monoclinic CsKLi2ZrSe4 (P2) by PET-OMAD-S (machine-learned potential) -> volume 29.7 Å³/atom
tetragonal Ca2SrZr2O7 (I4/mmm) by r²SCAN -> ρ_calc 4.465 g/cm3, average distance from each atom to its closest neighbor 2.149 Å, a 4.124 Å, Zr-site bond length averaged over the 6 nearest neighbours 2.067 Å
monoclinic SnPb5S2Se4 (C2/m) by HSE -> theoretical bandgap energy 0.51 eV
In3AlP4 (P3m1) by r²SCAN -> lowest optical phonon frequency at Γ (imaginary shown as negative) 47.58 cm⁻¹, orientation-averaged phonon thermal conductivity at 300 K 36.99 W/(m·K), in-plane (⊥ c) lattice thermal conductivity at 300 K 41.15 W/(m·K), phonon thermal conductivity along the c-axis at 300 K 28.67 W/(m·K), mean κ_lat of the monoisotopic crystal at T = 300 K 37.15 W/(m·K)
tetragonal CsNaS (P42/mmc) by GAM -> elastic stiffness constant C44 -28.86 GPa
D022 NbPd3, (110) biaxial strain, ε = -1.5% by GGA-PBEsol -> D(E) averaged from about 0.2 eV below to about 0.2 eV above EF 0.462 states/eV per atom, Fermi velocity averaged over the Fermi surface 4.600 10⁵ m/s, E_strain 8.989 meV/atom, mean biaxial stress (tension positive) -6.483 GPa
tetragonal magnesium difluoride, initial symmetry Pnnm by G0W0+BSE -> binding energy of the lowest Q = 0 exciton 1.761 eV, first bright exciton energy EX 10.55 eV, n at 589 nm including e–h interaction 1.380 [expt.: refractive index 1.378 (293 K)]
cubic WRhCu4 (F-43m) by SOGGA -> volume 12.1 Å³/atom